Relaxed structures from a DFT study of interstitial H near the interface of h-BN on monolayer WSe2

They can include metastable forms and reference structures, such as a clean host or a free molecule. Learned potentials proposed many of the starting structures, and made any amorphous part.

A periodic cell (B84HN84Se32W16, charge -1), relaxed in HSE06+D3(BJ):
217
Lattice="13.1978 0 0 0 11.4296 0 0 0 16.7688" pbc="T T T"
Se 1.027 2.824 1.593
Se 4.323 2.824 1.59
Se 7.625 2.823 1.588
Se 10.922 2.825 1.592
Se 2.676 5.686 1.593
Se 5.969 5.683 1.592
Se 9.273 5.686 1.591
Se 12.568 5.684 1.593
Se 1.024 8.539 1.593
Se 4.327 8.538 1.591
Se 7.622 8.539 1.59
Se 10.925 8.539 1.592
Se 2.671 11.399 1.59
Se 5.975 11.4 1.579
Se 9.268 11.399 1.59
Se 12.573 11.401 1.592
W 2.675 1.873 3.242
W 5.974 1.87 3.237
W 9.273 1.873 3.241
W 12.573 1.874 3.242
W 1.025 4.731 3.237
W 4.324 4.729 3.241
W 7.623 4.73 3.236
W 10.922 4.73 3.241
W 2.676 7.589 3.242
W 5.974 7.588 3.242
W 9.273 7.589 3.241
W 12.573 7.589 3.243
W 1.025 10.445 3.241
W 4.327 10.448 3.234
W 7.62 10.446 3.238
W 10.922 10.447 3.236
Se 1.024 2.83 4.888
Se 4.326 2.823 4.888
Se 7.62 2.828 4.886
Se 10.922 2.825 4.889
Se 2.672 5.681 4.887
Se 5.976 5.682 4.888
Se 9.269 5.681 4.886
Se 12.574 5.683 4.888
Se 1.025 8.54 4.889
Se 4.324 8.547 4.888
Se 7.623 8.541 4.888
Se 10.921 8.545 4.888
Se 2.678 11.397 4.887
Se 5.971 11.396 4.886
Se 9.272 11.397 4.887
Se 12.569 11.396 4.887
B 4.733 0.188 8.29
B 11.33 0.188 8.274
N 6.145 0.461 8.3
N 12.744 0.461 8.292
B 2.375 1.003 8.286
B 8.972 1.003 8.288
N 3.788 1.276 8.274
N 10.388 1.276 8.266
B 0.018 1.821 8.285
B 6.616 1.819 8.302
N 1.432 2.092 8.284
N 8.031 2.092 8.291
B 4.26 2.636 8.277
B 10.858 2.637 8.267
N 5.674 2.909 8.277
N 12.273 2.909 8.266
B 1.903 3.453 8.272
B 8.501 3.452 8.275
N 3.316 3.726 8.271
N 9.915 3.726 8.267
B 6.144 4.269 8.276
B 12.744 4.27 8.268
N 0.96 4.542 8.257
N 7.559 4.542 8.259
B 3.788 5.086 8.288
B 10.386 5.086 8.283
N 5.201 5.357 8.284
N 11.8 5.358 8.279
B 1.432 5.903 8.272
B 8.03 5.903 8.273
N 2.845 6.176 8.293
N 9.444 6.176 8.29
B 5.673 6.718 8.281
B 12.272 6.718 8.276
N 0.489 6.991 8.261
N 7.088 6.991 8.264
B 3.318 7.535 8.287
B 9.916 7.535 8.283
N 4.731 7.806 8.286
N 11.33 7.807 8.279
B 0.961 8.352 8.264
B 7.558 8.352 8.271
N 2.375 8.624 8.268
N 8.974 8.624 8.267
B 5.202 9.168 8.28
B 11.801 9.168 8.268
N 0.017 9.441 8.265
N 6.616 9.44 8.276
B 2.847 9.985 8.275
B 9.443 9.985 8.274
N 4.26 10.257 8.268
N 10.859 10.257 8.257
B 0.489 10.802 8.284
B 7.086 10.802 8.301
N 1.902 11.073 8.284
N 8.501 11.073 8.29
N 4.712 0.183 11.635
N 11.327 0.185 11.596
B 12.739 0.457 11.595
N 2.367 1.002 11.581
N 8.972 1.003 11.616
B 3.79 1.266 11.61
B 10.378 1.273 11.605
N 0.014 1.818 11.596
N 6.621 1.837 11.633
B 1.43 2.089 11.593
B 8.019 2.094 11.607
N 4.258 2.636 11.618
N 10.857 2.635 11.599
B 5.682 2.905 11.608
B 12.269 2.906 11.599
N 1.902 3.451 11.601
N 8.504 3.457 11.577
B 3.321 3.719 11.608
B 9.914 3.724 11.59
N 6.146 4.274 11.576
N 12.744 4.267 11.598
B 0.961 4.538 11.602
B 7.559 4.542 11.58
N 3.788 5.085 11.602
N 10.389 5.085 11.592
B 5.204 5.359 11.59
B 11.801 5.355 11.597
N 1.431 5.9 11.601
N 8.032 5.903 11.582
B 2.848 6.173 11.602
B 9.445 6.173 11.588
N 5.674 6.72 11.592
N 12.273 6.716 11.598
B 0.489 6.988 11.6
B 7.089 6.991 11.584
N 3.316 7.534 11.598
N 9.918 7.532 11.588
B 4.733 7.813 11.603
B 11.33 7.805 11.593
N 0.958 8.348 11.594
N 7.562 8.347 11.577
B 2.374 8.623 11.591
B 8.973 8.622 11.582
N 5.201 9.168 11.615
N 11.801 9.164 11.591
B 0.016 9.438 11.593
B 6.622 9.447 11.608
N 2.839 9.981 11.578
N 9.448 9.979 11.577
B 4.258 10.265 11.608
B 10.856 10.253 11.589
N 0.484 10.798 11.59
N 7.099 10.787 11.636
B 1.9 11.071 11.584
B 8.492 11.066 11.608
B 6.144 0.459 11.939
H 6.143 0.461 13.306
B 6.14 0.451 14.66
B 12.742 0.451 14.997
N 0.956 0.724 15.002
N 7.572 0.725 14.976
B 3.791 1.272 14.993
B 10.383 1.267 15.009
N 11.799 1.54 15.008
N 5.185 1.552 14.978
B 1.426 2.085 15.003
B 8.025 2.073 14.991
N 2.835 2.359 15.03
N 9.444 2.357 15.027
B 5.661 2.892 14.991
B 12.267 2.901 14.992
N 0.481 3.174 14.977
N 7.081 3.171 14.964
B 3.31 3.716 15.016
B 9.909 3.715 15.002
N 4.721 3.993 15.025
N 11.325 3.991 14.996
B 0.953 4.533 14.975
B 7.55 4.525 14.972
N 2.365 4.805 14.993
N 8.967 4.803 14.983
B 5.195 5.347 15.008
B 11.795 5.351 14.983
N 0.011 5.623 14.967
N 6.61 5.619 14.983
B 2.838 6.165 15.005
B 9.435 6.164 14.99
N 4.251 6.436 15.019
N 10.852 6.438 14.992
B 0.482 6.982 14.988
B 7.079 6.979 15.004
N 1.895 7.253 15.004
N 8.495 7.253 14.998
B 4.723 7.797 15.015
B 11.321 7.801 14.984
N 6.137 8.063 15.031
N 12.737 8.071 14.996
B 2.369 8.615 14.997
B 8.962 8.619 14.981
N 3.778 8.882 14.997
N 10.381 8.888 14.967
B 0.014 9.432 14.99
B 6.601 9.434 14.994
N 1.426 9.704 14.992
N 8.025 9.703 14.982
B 4.263 10.244 14.972
B 10.853 10.249 14.978
N 5.662 10.5 14.961
N 12.269 10.519 14.983
B 1.906 11.066 14.983
B 8.494 11.073 14.986
N 3.312 11.336 14.961
N 9.918 11.336 14.995

A periodic cell (B84HN84Se32W16, net moment 1 μB), relaxed in HSE06+D3(BJ):
217
Lattice="13.1978 0 0 0 11.4296 0 0 0 16.7688" pbc="T T T"
Se 1.063 2.675 1.6
Se 4.359 2.678 1.601
Se 7.662 2.675 1.599
Se 10.959 2.678 1.6
Se 2.712 5.539 1.6
Se 6.006 5.535 1.6
Se 9.311 5.538 1.599
Se 12.605 5.535 1.6
Se 1.06 8.393 1.6
Se 4.363 8.39 1.6
Se 7.659 8.393 1.6
Se 10.961 8.39 1.599
Se 9.305 11.25 1.6
Se 2.706 11.25 1.6
Se 6.012 11.254 1.596
Se 12.611 11.253 1.599
W 2.711 1.725 3.249
W 6.01 1.725 3.247
W 9.31 1.725 3.248
W 12.609 1.726 3.249
W 1.061 4.583 3.244
W 4.361 4.582 3.249
W 7.661 4.583 3.243
W 10.959 4.582 3.249
W 2.711 7.441 3.249
W 6.011 7.44 3.249
W 9.31 7.441 3.248
W 12.61 7.44 3.249
W 1.061 10.297 3.249
W 4.362 10.299 3.242
W 7.659 10.298 3.248
W 10.96 10.298 3.243
Se 1.06 2.682 4.895
Se 4.36 2.677 4.896
Se 7.658 2.682 4.894
Se 10.958 2.678 4.896
Se 2.708 5.533 4.895
Se 6.013 5.534 4.895
Se 9.307 5.533 4.894
Se 12.612 5.534 4.895
Se 1.06 8.392 4.897
Se 4.36 8.398 4.894
Se 7.659 8.393 4.896
Se 10.958 8.397 4.894
Se 2.714 11.249 4.894
Se 6.008 11.248 4.894
Se 9.312 11.249 4.894
Se 12.606 11.248 4.894
B 4.723 0.228 8.263
B 11.322 0.228 8.27
N 6.136 0.501 8.281
N 12.735 0.501 8.291
B 2.365 1.044 8.28
B 8.964 1.044 8.277
N 3.78 1.316 8.261
N 10.379 1.316 8.265
B 0.01 1.861 8.287
B 6.608 1.861 8.278
N 1.424 2.132 8.292
N 8.023 2.132 8.285
B 4.251 2.677 8.259
B 10.85 2.677 8.265
N 5.666 2.95 8.263
N 12.265 2.95 8.272
B 1.894 3.493 8.272
B 8.493 3.493 8.267
N 3.308 3.766 8.265
N 9.907 3.766 8.266
B 6.136 4.31 8.265
B 12.735 4.31 8.273
N 0.952 4.582 8.263
N 7.551 4.582 8.256
B 3.779 5.127 8.281
B 10.378 5.127 8.283
N 5.193 5.398 8.283
N 11.792 5.398 8.289
B 1.423 5.943 8.274
B 8.022 5.943 8.268
N 2.837 6.216 8.292
N 9.436 6.216 8.29
B 5.665 6.759 8.28
B 12.264 6.759 8.286
N 0.48 7.031 8.271
N 7.079 7.031 8.264
B 3.309 7.576 8.285
B 9.908 7.576 8.286
N 4.723 7.847 8.289
N 11.322 7.847 8.294
B 0.952 8.392 8.267
B 7.551 8.392 8.26
N 2.366 8.665 8.27
N 8.965 8.665 8.267
B 5.194 9.208 8.265
B 11.793 9.208 8.272
N 0.009 9.481 8.269
N 6.607 9.481 8.259
B 2.837 10.025 8.266
B 9.436 10.025 8.266
N 4.251 10.297 8.253
N 10.85 10.297 8.259
B 0.48 10.842 8.282
B 7.078 10.842 8.274
N 1.893 11.113 8.284
N 8.492 11.113 8.279
N 4.714 0.228 11.545
N 6.606 1.866 11.545
N 7.08 10.838 11.545
N 11.318 0.228 11.601
B 6.133 0.501 11.576
B 12.732 0.501 11.603
N 2.361 1.045 11.588
N 8.961 1.045 11.581
B 3.774 1.318 11.57
B 10.376 1.317 11.596
N 0.005 1.861 11.607
B 1.419 2.134 11.599
B 8.021 2.135 11.568
N 4.248 2.678 11.583
N 10.847 2.678 11.604
B 5.662 2.953 11.569
B 12.261 2.95 11.607
N 1.891 3.494 11.605
N 8.491 3.495 11.586
B 3.305 3.767 11.599
B 9.905 3.767 11.598
N 6.133 4.312 11.586
N 12.732 4.31 11.609
B 0.949 4.583 11.608
B 7.548 4.583 11.589
N 3.777 5.127 11.605
N 10.376 5.127 11.605
B 5.191 5.4 11.597
B 11.79 5.399 11.607
N 1.42 5.943 11.609
N 8.019 5.943 11.597
B 2.834 6.215 11.606
B 9.433 6.215 11.6
N 5.662 6.76 11.6
N 12.261 6.76 11.609
B 0.477 7.032 11.608
B 7.076 7.031 11.594
N 3.305 7.576 11.604
N 9.905 7.576 11.601
B 4.719 7.848 11.596
B 11.319 7.848 11.604
N 0.948 8.392 11.607
N 7.548 8.391 11.586
B 2.362 8.664 11.6
B 8.962 8.664 11.589
N 5.191 9.209 11.581
N 11.79 9.209 11.604
B 0.006 9.481 11.604
B 6.606 9.479 11.568
N 2.833 10.025 11.587
N 9.434 10.024 11.585
B 4.246 10.296 11.569
B 10.848 10.297 11.597
N 0.477 10.842 11.603
B 1.891 11.114 11.591
B 8.493 11.113 11.567
H 6.134 0.502 13.437
B 6.128 0.493 14.879
B 12.727 0.493 14.99
N 0.943 0.766 14.997
N 7.558 0.768 15.039
B 3.766 1.314 15.013
B 10.373 1.31 15.002
N 5.174 1.593 15.034
N 11.786 1.582 14.997
B 1.411 2.128 15
B 8.018 2.128 15.017
N 2.823 2.401 15.019
N 9.431 2.4 15.017
B 5.652 2.947 15.016
B 12.255 2.944 14.991
N 0.469 3.217 14.975
N 7.069 3.214 14.982
B 3.296 3.761 15.009
B 9.899 3.76 14.996
N 4.71 4.035 15.018
N 11.313 4.033 14.994
B 0.941 4.576 14.97
B 7.541 4.574 14.97
N 2.354 4.848 14.979
N 8.955 4.846 14.971
B 5.184 5.393 15.001
B 11.784 5.393 14.983
N -0.001 5.665 14.963
N 6.599 5.662 14.971
B 2.826 6.208 14.996
B 9.426 6.207 14.985
N 4.24 6.48 15.008
N 10.84 6.481 14.99
B 0.47 7.024 14.983
B 7.07 7.021 14.994
N 1.883 7.296 14.994
N 8.484 7.296 14.99
B 4.711 7.84 15.01
B 11.311 7.842 14.985
N 6.126 8.108 15.018
N 12.725 8.113 14.99
B 2.354 8.656 14.996
B 8.955 8.657 14.988
N 3.766 8.927 14.994
N 10.368 8.93 14.97
B 0 9.474 14.986
B 6.597 9.467 15.017
N 1.414 9.747 14.993
N 8.012 9.747 15.002
B 4.239 10.285 14.994
B 10.843 10.29 14.973
N 5.65 10.545 15.016
N 12.256 10.561 14.97
B 1.886 11.107 14.988
B 8.491 11.107 15.013
N 3.301 11.38 14.974
N 9.904 11.379 14.985

A periodic cell (B84N84Se32W16), relaxed in r2SCAN+rVV10:
216
Lattice="13.1978 0 0 0 11.4296 0 0 0 16.7688" pbc="T T T"
Se 2.873 0.278 1.576
Se 6.174 0.276 1.575
Se 9.472 0.278 1.576
Se 12.773 0.276 1.575
Se 1.228 3.133 1.576
Se 4.524 3.13 1.576
Se 7.827 3.133 1.576
Se 11.123 3.13 1.576
Se 2.875 5.99 1.575
Se 6.172 5.993 1.576
Se 9.473 5.99 1.575
Se 12.771 5.993 1.576
Se 1.224 8.844 1.576
Se 4.528 8.848 1.576
Se 7.823 8.844 1.576
Se 11.127 8.848 1.576
W 2.875 2.18 3.243
W 6.176 2.18 3.24
W 9.474 2.18 3.243
W 12.775 2.18 3.24
W 1.225 5.039 3.24
W 4.525 5.036 3.24
W 7.824 5.039 3.24
W 11.124 5.036 3.24
W 2.877 7.895 3.24
W 6.175 7.895 3.243
W 9.476 7.895 3.24
W 12.774 7.895 3.243
W 1.226 10.751 3.239
W 4.525 10.754 3.239
W 7.825 10.751 3.239
W 11.124 10.754 3.239
Se 2.873 0.274 4.906
Se 6.175 0.275 4.904
Se 9.472 0.274 4.906
Se 12.774 0.275 4.904
Se 1.225 3.135 4.906
Se 4.526 3.132 4.906
Se 7.824 3.135 4.906
Se 11.125 3.132 4.906
Se 2.875 5.99 4.904
Se 6.173 5.989 4.906
Se 9.474 5.99 4.904
Se 12.772 5.989 4.906
Se 1.226 8.847 4.906
Se 7.825 8.847 4.906
Se 4.524 8.85 4.906
Se 11.123 8.85 4.906
B 2.316 0.909 8.343
B 8.915 0.909 8.343
N 3.73 1.182 8.344
N 10.329 1.182 8.344
N 1.373 1.997 8.347
N 7.972 1.997 8.347
B 4.202 2.542 8.342
B 10.8 2.542 8.342
N 5.616 2.814 8.345
N 12.215 2.814 8.345
B 1.844 3.358 8.341
B 8.443 3.358 8.341
N 3.258 3.63 8.341
N 9.857 3.63 8.341
B 6.087 4.174 8.338
B 12.685 4.174 8.338
N 0.902 4.447 8.338
N 7.501 4.447 8.338
N 5.143 5.263 8.34
N 11.742 5.263 8.34
B 5.616 6.623 8.343
B 12.214 6.623 8.343
N 0.431 6.896 8.344
N 7.03 6.896 8.344
N 4.673 7.711 8.347
N 11.272 7.711 8.347
B 0.902 8.257 8.342
B 7.501 8.257 8.342
N 2.317 8.528 8.345
N 8.916 8.528 8.345
B 5.144 9.073 8.341
B 11.743 9.073 8.341
N 6.557 9.345 8.341
N 13.156 9.345 8.341
B 2.787 9.889 8.338
B 9.386 9.889 8.338
N 4.201 10.162 8.338
N 10.8 10.162 8.338
N 1.844 10.977 8.34
N 8.443 10.977 8.34
B 4.673 0.093 8.354
B 11.272 0.093 8.354
N 6.086 0.365 8.376
N 12.685 0.365 8.376
B 6.558 1.725 8.358
B 13.157 1.725 8.358
B 3.729 4.991 8.353
B 10.328 4.991 8.353
B 1.374 5.808 8.354
B 7.973 5.808 8.354
N 2.787 6.08 8.376
N 9.386 6.08 8.376
B 3.259 7.439 8.358
B 9.858 7.439 8.358
B 0.43 10.706 8.353
B 7.029 10.706 8.353
N 4.671 0.096 11.614
N 11.269 0.096 11.614
B 6.085 0.369 11.612
B 12.684 0.369 11.612
N 2.314 0.913 11.614
N 8.913 0.913 11.614
B 3.728 1.185 11.613
B 10.327 1.185 11.613
N 6.556 1.729 11.614
N 13.155 1.729 11.614
B 1.371 2.001 11.613
B 7.97 2.001 11.613
N 4.199 2.546 11.614
N 10.798 2.546 11.614
B 5.613 2.818 11.612
B 12.212 2.818 11.612
N 1.843 3.362 11.614
N 8.441 3.362 11.614
B 3.257 3.634 11.613
B 9.856 3.634 11.613
N 6.085 4.178 11.612
N 12.684 4.178 11.612
B 0.9 4.451 11.612
B 7.499 4.451 11.612
N 3.728 4.995 11.614
N 10.327 4.995 11.614
B 5.142 5.267 11.612
B 11.741 5.267 11.612
N 1.371 5.811 11.614
N 7.97 5.811 11.614
B 2.785 6.083 11.612
B 9.384 6.083 11.612
N 5.613 6.628 11.614
N 12.212 6.628 11.614
B 0.428 6.9 11.613
B 7.027 6.9 11.613
N 3.257 7.444 11.614
N 9.855 7.444 11.614
B 4.671 7.716 11.613
B 11.27 7.716 11.613
N 0.9 8.26 11.614
N 7.499 8.26 11.614
B 2.314 8.533 11.612
B 8.913 8.533 11.612
N 5.142 9.077 11.614
N 11.741 9.077 11.614
B 6.556 9.349 11.613
B 13.155 9.349 11.613
N 2.785 9.893 11.612
N 9.384 9.893 11.612
B 4.199 10.165 11.612
B 10.798 10.165 11.612
N 0.429 10.71 11.614
N 7.027 10.71 11.614
B 1.843 10.982 11.612
B 8.441 10.982 11.612
B 6.084 0.372 14.911
B 12.683 0.372 14.911
N 0.899 0.645 14.908
N 7.498 0.645 14.908
B 3.727 1.188 14.907
B 10.326 1.188 14.907
N 5.141 1.461 14.911
N 11.74 1.461 14.911
B 1.37 2.006 14.909
B 7.969 2.006 14.909
N 2.784 2.277 14.919
N 9.383 2.277 14.919
B 5.612 2.822 14.898
B 12.211 2.822 14.898
N 0.427 3.094 14.891
N 7.026 3.094 14.891
B 3.256 3.638 14.909
B 9.855 3.638 14.909
N 4.67 3.911 14.892
N 11.269 3.911 14.892
B 0.899 4.454 14.894
B 7.498 4.454 14.894
N 2.313 4.726 14.909
N 8.912 4.726 14.909
B 5.142 5.271 14.894
B 11.741 5.271 14.894
N 6.556 5.543 14.884
N 13.155 5.543 14.884
B 2.784 6.087 14.911
B 9.383 6.087 14.911
N 4.199 6.36 14.908
N 10.798 6.36 14.908
B 0.428 6.903 14.907
B 7.027 6.903 14.907
N 1.841 7.176 14.911
N 8.441 7.176 14.911
B 4.669 7.72 14.909
B 11.268 7.72 14.909
N 6.084 7.992 14.919
N 12.683 7.992 14.919
B 2.313 8.537 14.898
B 8.912 8.537 14.898
N 3.726 8.809 14.891
N 10.325 8.809 14.891
B 6.556 9.353 14.909
B 13.155 9.353 14.909
N 1.37 9.626 14.892
N 7.969 9.626 14.892
B 4.198 10.169 14.894
B 10.797 10.169 14.894
N 5.612 10.441 14.908
N 12.211 10.441 14.909
B 1.842 10.986 14.894
B 8.441 10.986 14.894
N 3.256 11.257 14.884
N 9.855 11.257 14.884
